Simulation summary

1. tetragonal NiAu$_{3}$ intermetallic [P4/mmm, no. 123], neutral Au vacancy (V$_{\mathrm{Au}}$) (13-fold site), 32-atom cell, Au-rich: r²SCAN defect formation energy 1.19 eV
2. HfZrV4 [F-43m], Mn substituting for Hf, 1 in 4: r²SCAN electronic density of states near the Fermi level (within about 0.4 eV) 1.569 states/eV per atom, DOS spin polarization near E$_{F}$ -18.24 %, maximum spin magnetic moment on a single atom 3.477 Bohr magnetons